A C atom (in C12H31MoN4; bonded to 3 H and N; C-N 1.46 Å; one of 2 alike) of reacted Mo(NtBu)2(NMe2)2 (turned into C12H31MoN4 (with H from the slab, on O)) on (2×1)-reconstructed Si(100) surface with one Si–OH and one Si–H per dimer, all Si–OH on the same side of the row (adsorbed at an areal density of 0.42/nm²) was studied in r²SCAN on r²SCAN+rVV10 geometries (remark: the surface is metastable, as it has a lower form; other products may be lower), where its net Bader charge of the carbon atom in the ground state equals 0.41 e, its Bader charge on core-ionised C, counting the hole's positive charge equals -0.77 e, its Bader electron gain ΔN of the adsorbate in response to core ionization (overestimates the transferred charge) equals 0.11 and its spread of the C 1s initial-state shifts across like atoms (highest minus lowest) equals 0.15 eV.
Within r²SCAN on r²SCAN+rVV10 geometries, a C atom (bonded to 3 C and Ga; one of 3 alike) of intact adsorbed Ga(tBu)3 on α-cristobalite SiO2(101) with 4.9 single silanols per nm² (coverage 0.61 per nm²) is found to have a net Bader charge of the carbon atom in the ground state of -0.22 e, a Bader charge on core-ionised C, counting the hole's positive charge of -1.07 e, a Bader electron gain ΔN of the adsorbate in response to core ionization (overestimates the transferred charge) of 0.07 and a spread of the C 1s initial-state shifts across like atoms (highest minus lowest) of 0.15 eV.
A C atom (in C5H14NSi; bonded to 3 H and N) of reacted SiMe3(NMe2) (split into C5H14NSi (on Ti) and H (on Ti)) on bare Ti(0001) slab (adsorbed at an areal density of 0.84/nm²) was studied in r²SCAN on r²SCAN+rVV10 geometries (remark: other products may be lower), where its net Bader charge of the carbon atom in the ground state equals 0.34 e, its Bader charge on core-ionised C, counting the hole's positive charge equals -0.81 e and its Bader electron gain ΔN of the adsorbate in response to core ionization (overestimates the transferred charge) equals 0.48.
Within r²SCAN on r²SCAN+rVV10 geometries, a C atom (bonded to 3 H and C; one of 2 alike) of intact adsorbed ZnEt2 on clean NiSi(010) surface (indexed in Pnma with b as the shortest axis) (adsorbed at an areal density of 0.44/nm²) (remark: the thin slab distorts; the surface is metastable, as it has a lower form; at best metastable, as a reacted form is lower) is found to have a net Bader charge of the carbon atom in the ground state of -0.02 e, a Bader charge on core-ionised C, counting the hole's positive charge of -1.08 e, a Bader electron gain ΔN of the adsorbate in response to core ionization (overestimates the transferred charge) of 0.36 and a spread of the C 1s initial-state shifts across like atoms (highest minus lowest) of 0.16 eV.
A C atom (in C4H12N2Si; bonded to 2 H and N) of the adsorbed product of the step N-SiH(NMe2)2* + H → N-SiH(NMe2)(NMeCH2)* + H2 (earlier: SiH(NMe2)3 binds at N-H and loses NMe2 as HNMe2) on β-Si3N4(0001) with 6.0 NH2 and 6.0 NH per nm² (coverage 0.67 per nm²) was studied in r²SCAN on r²SCAN+rVV10 geometries (remark: the product may have lower forms; less sure, as electrons probably drifted into a level that the hole pulls down), where its Bader charge on core-ionised C, counting the hole's positive charge equals -0.64 e, its local spin magnetic moment on C in the core-hole state equals 0.24 μB and its Bader electron gain ΔN of the adsorbate in response to core ionization (overestimates the transferred charge) equals 0.19.
Within r²SCAN on r²SCAN+rVV10 geometries, a C atom (bonded to 2 H, C and Ga; one of 3 alike) of intact adsorbed GaEt3 on bare MgO (100) substrate (adsorbed at an areal density of 0.71/nm²) is found to have a net Bader charge of the carbon atom in the ground state of -0.31 e, a Bader charge on core-ionised C, counting the hole's positive charge of -1.18 e and a Bader electron gain ΔN of the adsorbate in response to core ionization (overestimates the transferred charge) of 0.14.
A C atom (in C4H10Al; bonded to 2 H, C and Al; C-C 1.54 Å, C-Al 2.07 Å) of reacted AlEt3 (split into C4H10Al (on O) and C2H5 (on Zn)) on (0001)-oriented wurtzite-phase ZnO, surface-hydroxylated to 5.6 bridging OH groups/nm² (adsorbed at an areal density of 0.92/nm²) was studied in r²SCAN on r²SCAN+rVV10 geometries (remark: the slab has an unscreened polarization field; other products may be lower), where its net Bader charge of the carbon atom in the ground state equals -0.67 e, its Bader charge on core-ionised C, counting the hole's positive charge equals -1.31 e and its Bader electron gain ΔN of the adsorbate in response to core ionization (overestimates the transferred charge) equals 0.21.
A C atom (in CH3O; bonded to 3 H and O) of reacted Si(nPr)(OMe)3 (split into C5H13O2Si (on W) and CH3O (on W)) on bare W(110) (coverage 0.67 per nm²) was studied in r²SCAN on r²SCAN+rVV10 geometries (remark: other products may be lower), where its net Bader charge of the carbon atom in the ground state equals 0.47 e, its Bader charge on core-ionised C, counting the hole's positive charge equals -0.58 e and its Bader electron gain ΔN of the adsorbate in response to core ionization (overestimates the transferred charge) equals 0.47.
Within r²SCAN on r²SCAN+rVV10 geometries, a C atom (bonded to H and 2 C, and to Ga of the surface) of intact adsorbed Pt(MeCp)Me3 on bare GaAs (110) substrate (adsorbed at an areal density of 0.74/nm²) (remark: partly dissociated, with a bond stretched by over 18%) is found to have a net Bader charge of the carbon atom in the ground state of -0.28 e, a Bader charge on core-ionised C, counting the hole's positive charge of -1.26 e and a Bader electron gain ΔN of the adsorbate in response to core ionization (overestimates the transferred charge) of 0.31.
Within r2SCAN meta-GGA, C on O's site next to In on Hf's site in monoclinic HfO2 in P21/c (charge +3, on the O site with 3 Hf at 2.04 to 2.14 Å, atom: C with 3 O at 1.40 to 1.45 Å, 1 In at 2.15 Å and 2 Hf at 2.77 to 2.82 Å, part of the defect) is found to have a net Bader charge on C in the ground state of 1.27 e.
A C atom (in C6H18N3Sn; bonded to 3 H and N; one of 6 alike) of the adsorbed product of the step Sn(NMe2)4 → Sn(NMe2)3* + NMe2* on bare TiN (100) substrate (adsorbed at an areal density of 0.86/nm²) was studied in r²SCAN on r²SCAN+rVV10 geometries (remark: the product may have lower forms), where its net Bader charge of the carbon atom in the ground state equals 0.32 e and its spread of the C 1s initial-state shifts across like atoms (highest minus lowest) equals 0.65 eV.
Within r²SCAN on r²SCAN+rVV10 geometries, a C atom (bonded to 2 H, N and C; one of 4 alike) of intact adsorbed Hf(NEtMe)4 on clean, distorted cubic TaN(100) surface (adsorbed at an areal density of 0.65/nm²) (remark: the thin slab distorts; the surface is metastable, as it has a lower form) is found to have a net Bader charge of the carbon atom in the ground state of 0.36 e and a spread of the C 1s initial-state shifts across like atoms (highest minus lowest) of 0.41 eV.
Within r²SCAN on r²SCAN+rVV10 geometries, a C atom (in C6H18N3Ti; bonded to 3 H and N; one of 6 alike) of the adsorbed product of the step Ti(NMe2)4 → Ti(NMe2)3* + NMe2* on bare Pd(111) (coverage 0.95 per nm²) (remark: the product may have lower forms) is found to have a net Bader charge of the carbon atom in the ground state of 0.30 e, a Bader charge on core-ionised C, counting the hole's positive charge of -0.80 e, a Bader electron gain ΔN of the adsorbate in response to core ionization (overestimates the transferred charge) of 0.64 and a spread of the C 1s initial-state shifts across like atoms (highest minus lowest) of 0.53 eV.
Within r²SCAN on r²SCAN+rVV10 geometries, a C atom (in C8H23N2Si; bonded to 3 H and C; 3.9 Å above the adsorbate-free surface's top heavy atom; one of 2 alike) of reacted SiH2(NEt2)2 (turned into C8H23N2Si (with H from the slab, on Ru)) on (0001) surface of ruthenium with every fcc hollow occupied by one hydrogen atom (adsorbed at an areal density of 0.63/nm²) (remark: other products may be lower; the hole is probably overscreened in this small cell) is found to have a Bader charge on core-ionised C, counting the hole's positive charge of -1.11 e and a Bader electron gain ΔN of the adsorbate in response to core ionization (overestimates the transferred charge) of 0.35.
Within r²SCAN on r²SCAN+rVV10 geometries, a C atom (bonded to 3 H and C) of intact adsorbed EtOH on bare a-Al2O3 surface (adsorbed at an areal density of 0.90/nm²) (remark: one small patch, and a learned potential made the glass; at best metastable, as a reacted form is lower) is found to have a net Bader charge of the carbon atom in the ground state of 0.01 e, a Bader charge on core-ionised C, counting the hole's positive charge of -1.12 e and a Bader electron gain ΔN of the adsorbate in response to core ionization (overestimates the transferred charge) of 0.07.
Within r²SCAN on r²SCAN+rVV10 geometries, a C atom (bonded to 3 C) of intact adsorbed (1,5-cyclooctadiene)(ethylcyclopentadienyl)iridium on bare Ir(111) slab (adsorbed at an areal density of 0.63/nm²) (remark: partly dissociated, with a bond stretched by over 18%) is found to have a net Bader charge of the carbon atom in the ground state of -0.05 e.
A C atom (bonded to H, O and 2 C) of intact adsorbed AlMe2(OiPr) on clean (100) surface of germanium with p(2×2) ordering of buckled dimers (adsorbed at an areal density of 0.78/nm²) was studied in r²SCAN on r²SCAN+rVV10 geometries, where its net Bader charge of the carbon atom in the ground state equals 0.45 e, its Bader charge on core-ionised C, counting the hole's positive charge equals -0.61 e and its Bader electron gain ΔN of the adsorbate in response to core ionization (overestimates the transferred charge) equals 0.20.
A C atom (in C2H5; bonded to 2 H and C, and to 2 Cu of the surface) of the adsorbed product of the step ZnEt2 → ZnEt* + Et* on bare Cu(100) (coverage 0.99 per nm²) was studied in r²SCAN on r²SCAN+rVV10 geometries (remark: the product may have lower forms), where its net Bader charge of the carbon atom in the ground state equals -0.36 e, its Bader charge on core-ionised C, counting the hole's positive charge equals -1.13 e and its Bader electron gain ΔN of the adsorbate in response to core ionization (overestimates the transferred charge) equals 0.68.
A C atom (in C2H6N; bonded to 3 H and N; one of 2 alike) of the adsorbed product of the step SiMe3(NMe2) → SiMe3* + NMe2* on bare Re(0001) slab (adsorbed at an areal density of 0.95/nm²) was studied in r²SCAN on r²SCAN+rVV10 geometries (remark: the product may have lower forms), where its net Bader charge of the carbon atom in the ground state equals 0.36 e, its Bader charge on core-ionised C, counting the hole's positive charge equals -0.75 e and its Bader electron gain ΔN of the adsorbate in response to core ionization (overestimates the transferred charge) equals 0.55.
Within r²SCAN on r²SCAN+rVV10 geometries, a C atom (in C8H13Pt; bonded to 3 H and C) of reacted Pt(MeCp)Me3 (split into C8H13Pt (on Ga and N) and CH3 (on Ga)) on bare GaN (10-10) substrate (adsorbed at an areal density of 1.01/nm²) (remark: other products may be lower) is found to have a net Bader charge of the carbon atom in the ground state of -0.04 e, a Bader charge on core-ionised C, counting the hole's positive charge of -1.10 e and a Bader electron gain ΔN of the adsorbate in response to core ionization (overestimates the transferred charge) of 0.26.
The complex formed by P at the Si position and Mg at the Si position in 4H-carborundum (4H polytype, charge -1, on the Si site with 4 C at 1.88 to 1.89 Å, atom: C with 1 P at 1.73 Å, 2 Si at 1.85 to 1.86 Å and 1 Mg at 2.11 Å, 1.7 Å from the defect) was studied in r2SCAN meta-GGA, where its net Bader charge on C in the ground state equals -2.55 e and its C Bader charge variation ΔQ with respect to the perfect lattice equals 0.18 e.
A C atom (bonded to H and 2 C, and to C of the surface; one of 3 alike) of intact adsorbed pyridine on diamond(100)-2×1, clean, symmetric-dimer model (adsorbed at an areal density of 0.99/nm²) was studied in r²SCAN on r²SCAN+rVV10 geometries, where its net Bader charge of the carbon atom in the ground state equals -0.04 e, its Bader charge on core-ionised C, counting the hole's positive charge equals -1.05 e, its Bader electron gain ΔN of the adsorbate in response to core ionization (overestimates the transferred charge) equals 0.71 and its spread of the C 1s initial-state shifts across like atoms (highest minus lowest) equals 0.15 eV.
Within r²SCAN on r²SCAN+rVV10 geometries, a C atom (in C2H5Al; bonded to 3 H and C) of the adsorbed product of the step O-H* + O-AlEt2* → (O)2AlEt* + C2H6 (earlier: AlEt3 monomer binds at O-H and loses Et as C2H6) on (0001)-oriented hexagonal La2O3 with a hydroxylated surface carrying 10.0 OH sites per nm² (adsorbed at an areal density of 0.83/nm²) (remark: one of several forms of this termination; the surface is metastable, as it has a lower form; the product may have lower forms) is found to have a net Bader charge of the carbon atom in the ground state of 0.02 e.
Within r2SCAN meta-GGA, a single C atom inserted into amorphous W2C (in one cell, at the highest saddle of the easiest endless path, with nearby atoms W 1.91, W 1.92, W 2.10, W 2.40 Å away) (remark: a learned potential made the glass) is found to have a Bader charge on C of -1.25 e, a partial atomic volume Ω_C (rough estimate) of 8.8 Å³ and a max. host atom displacement (C moves most) of 0.55 Å.
Within r²SCAN on r²SCAN+rVV10 geometries, a C atom (in CH3AlCl; bonded to 3 H and Al) of reacted AlMe2Cl (split into CH3AlCl (on Ge and Si) and CH3 (on Si)) on bare Si0.5Ge0.5(100), with buckled dimers (p(2×2)) (coverage 0.82 per nm²) (remark: one random arrangement of the alloy; other products may be lower) is found to have a net Bader charge of the carbon atom in the ground state of -0.81 e, a Bader charge on core-ionised C, counting the hole's positive charge of -1.44 e and a Bader electron gain ΔN of the adsorbate in response to core ionization (overestimates the transferred charge) of 0.36.
Within r²SCAN on r²SCAN+rVV10 geometries, a C atom (in C3NiO3; bonded to O and Ni) of the adsorbed product of the step Ni(CO)4 → Ni(CO)3* + CO* on bare Pt(111) slab (adsorbed at an areal density of 0.94/nm²) (remark: the program warned about the relaxation's electronic state; the product may have lower forms) is found to have a net Bader charge of the carbon atom in the ground state of 1.06 e, a Bader charge on core-ionised C, counting the hole's positive charge of 0.42 e and a Bader electron gain ΔN of the adsorbate in response to core ionization (overestimates the transferred charge) of 0.96.
Within r2SCAN meta-GGA, C_i diffusion in molybdenum mononitride in Pnma, #62 (resting configuration: C on an N site, N pushed out, highest-energy saddle for in-plane (100) diffusion, C–N coordination 2) is found to have a Bader charge on C of -0.15 e and a carbon atomic volume V from Bader partitioning of 6.0 Å³.
A C atom (bonded to H, 2 C and Hf; one of 2 alike) of intact adsorbed HfCp(NMe2)3 on surface-hydroxylated m-ZrO2(-111) (4.5 OH_br/nm²) (adsorbed at an areal density of 0.75/nm²) was studied in r²SCAN on r²SCAN+rVV10 geometries (remark: partly dissociated, with a bond stretched by over 18%; at best metastable, as a reacted form is lower; a bond of the surface opens), where its net Bader charge of the carbon atom in the ground state equals -0.17 e, its Bader charge on core-ionised C, counting the hole's positive charge equals -1.29 e and its Bader electron gain ΔN of the adsorbate in response to core ionization (overestimates the transferred charge) equals 0.15.
A C atom (bonded to 3 H and N; one of 8 alike) of intact adsorbed Hf(NMe2)4 on AlN(10-10), with one F on each top Al and one H on each top N (adsorbed at an areal density of 1.08/nm²) was studied in r²SCAN on r²SCAN+rVV10 geometries, where its net Bader charge of the carbon atom in the ground state equals 0.42 e, its Bader charge on core-ionised C, counting the hole's positive charge equals -0.77 e, its Bader electron gain ΔN of the adsorbate in response to core ionization (overestimates the transferred charge) equals 0.10 and its spread of the C 1s initial-state shifts across like atoms (highest minus lowest) equals 0.86 eV.
Within r²SCAN on r²SCAN+rVV10 geometries, a C atom (in a molecule with no bond to the surface; bonded to 3 H and N; C-N 1.45 Å; one of 2 alike) of intact adsorbed Ta(NMe2)5 on bare NiAl(110) (coverage 1.08 per nm²) (remark: the hole is probably overscreened in this small cell; a charge-transfer final state, so the main line may lie higher) is found to have a Bader charge on core-ionised C, counting the hole's positive charge of -0.79 e and a Bader electron gain ΔN of the adsorbate in response to core ionization (overestimates the transferred charge) of 0.62.
A C atom (in C5H7O2; bonded to O and 2 C; one of 2 alike) of the adsorbed product of the step Cu(acac)2 → Cu(acac)* + acac* on bare Al(111) slab (adsorbed at an areal density of 0.91/nm²) was studied in r²SCAN on r²SCAN+rVV10 geometries (remark: the product may have lower forms), where its net Bader charge of the carbon atom in the ground state equals 0.72 e, its Bader charge on core-ionised C, counting the hole's positive charge equals -0.46 e and its Bader electron gain ΔN of the adsorbate in response to core ionization (overestimates the transferred charge) equals 1.16.